Simulation summary

| compound | space group | system | lab value | functional | remark | result |
|---|---|---|---|---|---|---|
| orthorhombic ordered Cd0.8Zn0.2Te | Imm2, #44 | - | - | GGA-PBEsol | - | lowest optical phonon frequency at Γ (imaginary shown as negative) 30.03 cm^-1 |
| L12 Au3Cu | - | - | - | HISS | - | lowest optical phonon frequency at Γ (imaginary shown as negative) 88.88 cm^-1 |
| NiAs-type aluminum arsenide | P63/mmc, #194 | ε_biax = +2.4% in the (0001) plane | - | GGA-PBEsol | - | lowest optical phonon frequency at Γ (imaginary shown as negative) 158.7 cm^-1 |
| rhombohedral SrMgCuZn | R3m, #160 | - | - | MACE-MPA-0 (machine-learned potential) | - | lowest optical phonon frequency at Γ (imaginary shown as negative) 77.60 cm^-1 |
| tetragonal ScZrSi2P2 | P4mm, #99 | using the ScZrSi2As2 cell parameters | - | HSE06 hybrid DFT | - | lowest optical phonon frequency at Γ (imaginary shown as negative) 68.51 cm^-1 |
| BaGeO3 | R-3 | -0.5% biaxial strain in the (11-20) plane | unstrained BaGeO3 (hexagonal): refractive index = 1.726 (at 589 nm, greatest principal value) | GGA-PBEsol | - | lowest optical phonon frequency at Γ (imaginary shown as negative) 100.7 cm^-1; mean electronic dielectric constant ε∞ 4.226; direction-averaged n(0) 2.056 |
| monoclinic NbTiGe2 | P2/m, #10 | - | - | HSE06 hybrid DFT | - | lowest optical phonon frequency at Γ (imaginary shown as negative) 56.59 cm^-1 |
| tetragonal B2NAs | P-4m2, #115 | - | - | r2SCAN meta-GGA | - | lowest optical phonon frequency at Γ (imaginary shown as negative) 325.7 cm^-1 |
| rhombohedral GdScO2 | R-3m, #166 | - | - | GGA-PBEsol | - | lowest optical phonon frequency at Γ (imaginary shown as negative) 129.8 cm^-1 |
| trigonal HfMo3C2N2 | P3m1, #156 | - | - | MACE-MPA-0 (machine-learned potential) | - | lowest optical phonon frequency at Γ (imaginary shown as negative) 53.60 cm^-1 |
| In5N2P2As | Imm2 | - | - | r2SCAN meta-GGA | - | lowest optical phonon frequency at Γ (imaginary shown as negative) 45.37 cm^-1 |
| Ge4Sn2S4TeSe | Cm | -1% biaxial strain in the (001) plane | - | r2SCAN meta-GGA | doubtful: it relaxed to a cell whose proportions differ from the given one's by over 8% | lowest optical phonon frequency at Γ (imaginary shown as negative) 20.04 cm^-1 |
| monoclinic Ba4SbICl4 | Cm, #8 | uniaxial ε_[010] = +1.5%, ε⊥ = 0 | - | r2SCAN meta-GGA | - | lowest optical phonon frequency at Γ (imaginary shown as negative) 37.41 cm^-1; mean electronic dielectric constant ε∞ 3.824; direction-averaged n(0) 1.955 |
| cubic PbZn3Te4 | P-43m, #215 | - | - | PET-OMat-S (machine-learned potential) | - | lowest optical phonon frequency at Γ (imaginary shown as negative) 19.86 cm^-1 |
| Sc3ZnAl2 | P4/mmm | -3% biaxial strain in the (110) plane | - | GGA-PBEsol | - | lowest optical phonon frequency at Γ (imaginary shown as negative) 127.9 cm^-1 |
| triclinic HgGaF4 | P-1, #2 | - | - | rVV10 | - | lowest optical phonon frequency at Γ (imaginary shown as negative) 30.34 cm^-1 |
| 2H-BaNiO3 | P63/mmc | -0.75% biaxial strain in the (10-10) plane | - | r2SCAN meta-GGA | - | lowest optical phonon frequency at Γ (imaginary shown as negative) 42.36 cm^-1; mean electronic dielectric constant ε∞ 5.564; direction-averaged n(0) 2.359 |
| trigonal Cu4SSeTe2 | P3m1, #156 | ε_biax = +1% in the (10-10) plane | - | GGA-PBEsol | - | lowest optical phonon frequency at Γ (imaginary shown as negative) 33.86 cm^-1 |
| AgHg2AlTe4 | I-42m | at 3 GPa | - | GGA-PBEsol | - | lowest optical phonon frequency at Γ (imaginary shown as negative) 13.45 cm^-1 |
| CaZr2TeO8 | Cmmm | -1.5% biaxial strain in the (001) plane | - | SevenNet-l3i5+D3(BJ) (machine-learned potential) | - | lowest optical phonon frequency at Γ (imaginary shown as negative) 62.36 cm^-1 |
| orthorhombic MgGaAl | Imma, #74 | - | - | GGA-PBEsol | - | lowest optical phonon frequency at Γ (imaginary shown as negative) 52.88 cm^-1 |
| monoclinic ZnN6 | P21/c, #14 | - | - | PET-MAD-S 1.6+D3(BJ) (machine-learned potential) | - | lowest optical phonon frequency at Γ (imaginary shown as negative) 29.60 cm^-1 |
| orthorhombic Rh2Ni3 | Immm, #71 | -1.5% biaxial strain in (100), no Poisson relaxation | - | r2SCAN meta-GGA | - | lowest optical phonon frequency at Γ (imaginary shown as negative) 111.0 cm^-1 |
| PbSiO4 | Cmmm | - | - | GGA-PBEsol | - | lowest optical phonon frequency at Γ (imaginary shown as negative) 65.82 cm^-1 |
| LaAgZnGa2 | I-4m2 | - | - | GGA-PBEsol | - | lowest optical phonon frequency at Γ (imaginary shown as negative) 54.96 cm^-1 |
| In2Ga2N3Sb | R3m | at 8 GPa | - | GGA-PBEsol | - | lowest optical phonon frequency at Γ (imaginary shown as negative) 26.35 cm^-1 |
| TaIrCuAl | F-43m | - | - | PET-OMAD-S (machine-learned potential) | - | lowest optical phonon frequency at Γ (imaginary shown as negative) 79.28 cm^-1 |
| tetragonal Zn2Cu | P4/nmm, #129 | - | - | r2SCAN meta-GGA | - | lowest optical phonon frequency at Γ (imaginary shown as negative) 81.12 cm^-1 |
| Mg3MoP4 | Pmn21 | +0.5% uniaxial strain along [100] | - | r2SCAN meta-GGA | - | lowest optical phonon frequency at Γ (imaginary shown as negative) 63.14 cm^-1 |
| CsBaAs | P4/nmm | - | - | GGA-PBEsol | - | lowest optical phonon frequency at Γ (imaginary shown as negative) 21.34 cm^-1 |
| cubic ZrCuGa | F-43m, #216 | - | - | GGA-PBEsol | - | lowest optical phonon frequency at Γ (imaginary shown as negative) 196.2 cm^-1 |
| cubic ordered Mg0.25Cd0.75O | P-43m, #215 | - | - | GGA-PBEsol | - | lowest optical phonon frequency at Γ (imaginary shown as negative) 76.37 cm^-1 |